| Crystal | Space group | Functional | Remark | Formation energy [eV per atom] |
|---|---|---|---|---|
| Co<sub>3</sub>GaAl<sub>2</sub> | P4/mmm | HSE06 | doubtful: it includes the strain energy of another functional's geometry | -0.33 |